A neutral Sb atom on N's site in clean InN(10-10) (1.61 nm² cell) was studied in r2SCAN+rVV10 (remark: includes a rearrangement of the surface), where its bond length averaged over all bonds from a third-atomic-layer Sb atom to the host lattice equals 2.81 Å.